DFT results

[evGW0 from r2SCAN] hexagonal LiCl [P6₃mc]: E_g^dir (evGW₀) = 9.76 eV; vs measured: LiCl (rock salt, Fm-3m): band gap 9.4 eV (mostly low-temperature values)